First-principles data

GGA-PBEsol gives SrPd₂AsP₃ (Imm2) a computed VBM–CBM gap of 0.0 eV.